Computed values

formula  space group  system  functional  result
SrSbBiO6  P312  +3% uniaxial strain along [11-20], other dimensions held  r2SCAN  nearest-neighbor distance averaged over all atoms 2.086 Å; min. Bi–1NN distance 2.118 Å; maximum first-shell bond length around bismuth 2.136 Å
Li2In2Se3Te  C2  on the lattice of Li2Ga2Se3Te  r2SCAN  nearest-neighbor distance averaged over all atoms 2.484 Å; average of the 4 shortest interatomic distances from the In site 2.599 Å
Ag$_{2}$BeSnTe$_{4}$  I$\bar{4}$2m, No. 121  shear strain of +0.75% between the [100] and [001] directions  r2SCAN  nearest-neighbor distance averaged over all atoms 2.597 Å; min. Ag–1NN distance 2.769 Å; maximum first-shell bond length around silver 2.771 Å
CSn$_{7}$  Pm, No. 6  shear strain of +1.8% between the [001] and [010] directions  r2SCAN  nearest-neighbor distance averaged over all atoms 2.525 Å; min. C–1NN distance 2.223 Å; maximum first-shell bond length around carbon 2.445 Å